Q: What does r2SCAN give for the (001) NiPt surface in I4$_1$/amd (9.5 Å thick film)?
A: The electronic density of states near the Fermi level (within about 0.2 eV) is 1.077 states/eV per atom, the spin polarization near the Fermi level is -76.35 % and the max. atomic spin moment m$_s$ is 1.032 μ_B.

Task: estimate the r2SCAN+SOC result for the (001) Au$_5$Ag$_2$ surface in C2/c (11.2 Å thick film).
Answer: electronic density of states near the Fermi level (within about 0.2 eV) 0.280 states/eV per atom